Calculated properties

With r²SCAN molecular dynamics, we obtain for the Sb knock-on in GaSb in F-43m (bonded to 4 Ga, 144-atom cell at 0 K, kicked about 3° off [100], 52° from pointing at a bonded neighbour, on a line that passes 2.0 Å from the Ga atom 4.7 Å ahead) (remark: not checked against measurements; the atoms were still rearranging at a trajectory's end; from the kinematics of one head-on collision with a free atom) a kinematic threshold energy E_th of incident Xe ions for any lasting lattice damage of 12.5 eV and a threshold electron energy for any lasting knock-on damage of 474 keV.